Calculated properties

[hybrid DFT (HSE06)] Be2PbSiAs4 in I-4: theoretical band gap = 0.32 eV
[r2SCAN+rVV10] GaAl4Sb5 in Imm2: volume = 29.1 Å³ per atom
[hybrid DFT (HSE06)] La2Sn2O7 in Fd-3m, temperature: 300, grain: 20: lattice thermal conductivity along c at 300 K by the Boltzmann equation in HSE06 = 6.55 W/(m K)
[derived from AMSET without the carriers' screening of phonons (r2SCAN's bands fitted to HSE06's, with spin-orbit coupling), and from the phonons' Boltzmann equation (r2SCAN)] Li2SiS3 in Cmc21: peak figure of merit with electrons at 600 K for the lattice scaled from 300 K = 0.134
[DFT (r2SCAN)] intermetallic Sc4Mg3Fe in P4/mmm: density = 2.95 g/cm³, energy above competing phases = 37 meV/atom, cohesive energy = 3.26 eV/atom, states at Fermi level = 0.78 per eV per atom
[hybrid DFT (HSE06)] Cd3Se2S in Cc: formation energy = -0.76 eV per atom
[G0W0 from r2SCAN] Be2TeSe in I-42d: complexity factor of the holes by G0W0 = 1.0, hole mass by G0W0, in the lightest direction = 0.50 mₑ, hole mass by G0W0, in the heaviest direction = 0.57 mₑ, assured complexity factor of the holes by G0W0 = 1.0, assured density-of-states mass of the holes by G0W0 = 0.54 mₑ
[r2SCAN+rVV10] CaMgBi2 in P4/nmm: spin polarisation of the current, negative for the minority spin = 0.00 %, root-mean-square Fermi velocity = 9.71 10⁵ m/s, lowest plasma frequency of any direction = 0.52 eV, resistivity times mean free path = 31.7 10⁻¹⁶ Ω m², resistivity times mean free path, along the best axis = 21.9 10⁻¹⁶ Ω m², resistivity times mean free path, along the worst axis = 313.7 10⁻¹⁶ Ω m²
[the Wannier-Mott model (on r2SCAN's masses and permittivity)] cubic perovskite SrGeO3: binding energy of the exciton by the Wannier-Mott model = 0.100 eV, radius of the exciton by the Wannier-Mott model = 16.7 Å
[DFT (r2SCAN)] Ag2InGaTe2Se2 in C2: lattice thermal conductivity in its best direction at 300 K by the Boltzmann equation in r2SCAN = 0.85 W/(m K), rise in the lattice thermal conductivity in r2SCAN at 300 K with one isotope of each element = 0.53 %
[r2SCAN+rVV10] potassium indium antimonide (KIn2Sb2) in C2/m: volume = 33.7 Å³ per atom
[DFT (r2SCAN)] Fe6Ge2B in P-62m: theoretical band gap = 0.00 eV
[Boltzmann equation in r2SCAN] cesium nickel chloride (Cs2NiCl5) in P4/mmm (remark: without scattering by spins): ratio of the best direction's lattice thermal conductivity to the worst's at 300 K by the Boltzmann equation in r2SCAN = 1.91, lattice thermal conductivity in its worst direction at 300 K by the Boltzmann equation in r2SCAN = 0.46 W/(m K), mean lattice thermal conductivity in r2SCAN at 300 K = 0.60 W/(m K)
[DD-r2SCANH with spin-orbit coupling] NaAg3O2 in Ibam: theoretical band gap = 2.04 eV
[DFT (r2SCAN)] LaGaBi2 in P6/mmm: shear modulus = 33 GPa, Young's modulus = 82 GPa
[DFT (r2SCAN)] intermetallic Lu2Y in R-3m: bulk modulus = 44 GPa
[r2SCAN+U] Ra2CrNbO6 in P63/mmc: free path beyond which half of the heat is carried at 300 K by the Boltzmann equation in r2SCAN+U = 69.6 nm, share of the heat-carrying phonons' scattering that is by four-phonon collisions at 300 K by the Boltzmann equation in r2SCAN+U = 4.5 %
[r2SCAN+rVV10] BiAs3Te6(10-14) surface in R3m: surface energy = 0.36 J/m²
[r2SCAN+rVV10, from the Fermi surface] B2 CaCd in Pm-3m: mean plasma frequency = 6.63 eV
[hybrid DFT (HSE06)] SrFeSbO5 in C2/c: formation energy = -2.03 eV per atom
[DFT (r2SCAN)] hafnium zirconium aluminum nitride (Hf2ZrAlN) in Cmcm, (001) surface plane: surface energy = 2.03 J/m²
[DFT (r2SCAN)] barium copper arsenide (Ba3Cu4As4) in Immm, (110) surface plane: work function = 2.98 eV
[DFT (r2SCAN)] 9R Li(10-11) surface: surface energy = 0.53 J/m²
[G0W0 from r2SCAN] sodium bismuth magnesium oxide (Na3BiMg2O6) in C2/m: electrons' onset of fast impact ionisation by G0W0 = 11.35 eV, theoretical band gap by G0W0, as the ionisation rates use it = 4.57 eV, holes' onset of fast impact ionisation by G0W0 = 8.0 eV, lifetime of electrons 15 eV above the conduction bottom by G0W0 = 2.99 fs
[DFT (r2SCAN)] intermetallic Y2Co15Al2 in R-3m: net magnetic moment = 1.23 μB per atom
[r2SCAN+rVV10] Ba2Cu2ThSe5 in C2/m: lattice thermal conductivity in its best direction at 300 K by the Boltzmann equation in r2SCAN = 2.55 W/(m K)
[DFT (r2SCAN)] gallium chromium oxide (GaCrO3) in R-3: net magnetic moment = 0.00 μB per atom
[DFT (r2SCAN)] Zn4TeS3 in R3m: density = 4.65 g/cm³, energy above competing phases = 64 meV/atom, cohesive energy = 2.94 eV/atom
[r2SCAN+rVV10] InSbSe3 in P21/m: bulk modulus = 37 GPa
[a fit to the RPA's screening (on r2SCAN's bands)] mercury cadmium sulfide (HgCd2S3) in Cc: inverse range of the screening = 1.22 Å⁻¹
[DFT (r2SCAN)] scandium nickel phosphide (ScNi8P2) in C2/m, (001) surface plane, spin-unpolarized: surface energy = 2.04 J/m²
[DFT (r2SCAN)] intermetallic MgCu2(20-21) surface in P63/mmc: surface energy = 1.42 J/m²